formula  symmetry  case  functional  remark  result
As1 Fe1 O4  P-1, no. 2  manganese substituting for iron, substituted fraction x = 1/10  HSE06  -  calculated widest gap near the Fermi level 3.364 eV; calculated gap between filled and empty levels 3.364 eV; net spin moment of the cell 1 μB; largest spin moment on one atom 4.087 μB
Bi4 S2 Sb2 Te7  -  atomically thin sheet  HSE06  doubtful  electron affinity 4.53 eV
Al1 Ru2 Si1  P4/mmm, no. 123  -  PBEsol  -  density of states within about 0.4 eV of the Fermi level 0.450 states/eV per atom
(001) F4 K1 Sm1 surface  Pnma, no. 62  film 7.7 angstroms in thickness  HSE06  -  ionization energy 7.78 eV
Au1 Bi1 Sn1  P3m1, no. 156  -  PET-OMat-S (machine-learned potential)  -  lowest optical phonon at the zone centre (negative if imaginary) 74.20 cm⁻¹
BaPtZn  P63/mmc  -  optPBE-vdW  -  density of states within about 0.2 eV of the Fermi level 0.442 states/eV per atom
ordered Sn0.5Ge0.5S0.75Se1.25  P3m1, no. 156  bismuth substituting for tin (next to 6 Se), substituted fraction x = 1/6  r²SCAN+D3(BJ)  -  substitution energy 1.30 eV
Al11 Ru1 Y1  P-1, no. 2  neutral antisite yttrium on the aluminum sublattice (next to 10 Al), 26-site supercell, all Δμ = 0 relative to the elemental phases  PET-OMAD-S (machine-learned potential)  -  defect formation energy 0.49 eV